DFT results

HSE06 on r2SCAN+rVV10 geometries run on B-doped zinc-blende Ga0.75Sc0.25N (4.17% of cations replaced), fully relaxed Ga34Sc12B2N48 supercell, one special quasi-random structure (remark: not checked against measurements) finished: E − E_wz = 48.7 meV per formula unit
CCSD(T)//ωB97X-D3(BJ) run on the gas-phase dissociative ionization e⁻ + Sn(OMe) → Sn + OCH3⁺ (rearranged) + 2 e⁻ (remark: not checked against measurements; an atom's spin-orbit lowering may be too small) finished: thermodynamic energy threshold E_thr at 0 K = 10.32 eV
r2SCAN+rVV10 run on TiCp(NMe2)3 adsorbed on bare C54-TiSi2(001), coverage 0.64 per nm², intact (remark: the thin slab distorts; the surface is metastable, as it has a lower form) finished: Bader charge on the adsorbate (net, positive for electron loss) = -0.16 e, Δφ upon adsorption = -0.63 eV
r2SCAN+SOC run on Ni2NbAl [Fm-3m] (remark: not checked against measurements; the lattice has imaginary phonons at 295 K in one or more functionals) finished: product of bulk resistivity and electron mean free path, ρ₀λ, for constant mean free path = 12.6 ×10⁻¹⁶ Ω m²